First-principles data

Calculations on Nb$_{2}$MoGe$_{2}$Si$_{4}$ in No. 8 with PET-OMAD-S (machine-learned potential) yield a ΔH$_{f}$ of -0.48 eV per atom.